[DFT-PBEsol] NbV3Se8 (No. 12): cell volume per atom = 19 A^3/atom
[PET-MAD-S 1.6 (machine-learned potential)] TiV2C3 (No. 71): incompressibility = 233 GPa
[DFT-PBE] In3P2As (P3m1), (11-20) surface, 4.2 Å film: IP = 5.4 eV
[DFT (LDA)] zinc diiodide, S_{I} defect in a sheet, 1 out of 24: calculated largest Eg near the Fermi energy = 2.473 eV, calculated E_LUMO − E_HOMO = 0.225 eV